Simulation summary

CuSc3O (Cmcm, #63) by r²SCAN (remark: metallic, and in good metals electrons carry most of the heat) => electronic thermal conductivity by Wiedemann Franz at 300 K 7.0 W/(m K), bulk over shear modulus 1.96, longitudinal sound speed 6.37 km/s, transverse sound speed 3.51 km/s, mean sound speed 3.91 km/s, Debye temperature 461 K, minimum lattice thermal conductivity 1.2 W/(m K)
HfYP2 (R-3m, #166) by r²SCAN (remark: metallic, and in good metals electrons carry most of the heat) => electronic thermal conductivity by Wiedemann Franz at 300 K 39 W/(m K), bulk over shear modulus 1.50, longitudinal sound speed 5.73 km/s, transverse sound speed 3.40 km/s, mean sound speed 3.77 km/s, Debye temperature 413 K, minimum lattice thermal conductivity 0.95 W/(m K)
RhZr4Ge (I422, #97) by r²SCAN (remark: metallic, and in good metals electrons carry most of the heat) => electronic thermal conductivity by Wiedemann Franz at 300 K 7.2 W/(m K), bulk over shear modulus 3.63, longitudinal sound speed 4.85 km/s, transverse sound speed 2.18 km/s, mean sound speed 2.46 km/s, Debye temperature 270 K, minimum lattice thermal conductivity 0.70 W/(m K)
InZnSc2 (Fm-3m, #225) by r²SCAN (remark: metallic, and in good metals electrons carry most of the heat) => electronic thermal conductivity by Wiedemann Franz at 300 K 26 W/(m K), bulk over shear modulus 2.04, longitudinal sound speed 4.83 km/s, transverse sound speed 2.63 km/s, mean sound speed 2.93 km/s, Debye temperature 319 K, minimum lattice thermal conductivity 0.75 W/(m K)